Simulation summary

Al on Ga's site with added H near the interface of amorphous Al2O3 on β-Ga2O3(-201) (distance into β-Ga₂O₃ from interface 1: 2.3 Å) was studied in HISS (remark: one site in one model; its depth differs with its charge; not checked against measurements), where its binding energy (positive if bound) relative to a free H atom (Fermi level at the VBM of β-Ga2O3) equals 6.00 eV, its binding energy (positive if bound) relative to a free H atom (Fermi level at mid-gap of β-Ga2O3) equals 3.33 eV and its binding energy (positive if bound) relative to a free H atom (Fermi level at the CBM of β-Ga2O3) equals 0.65 eV. a ferroelectric o-phase (Pca21) Hf₀.₅Zr₀.₅O₂ (111) layer between two grounded Ru (0001) contacts (6 cation planes thick, ordered alloy, hcp Ru strained to fit the film, abrupt single-domain model, polarization counted from cubic fluorite, with In in place of all the outermost cations and 1/2 O removed for each outermost cation at its top interface, polarized away from the top interface) was studied in PBEsol on r2SCAN+rVV10 geometries (remark: not checked against measurements), where its normal component of the electric field within the film (negative if directed against the polarisation) equals -4.4 MV/cm.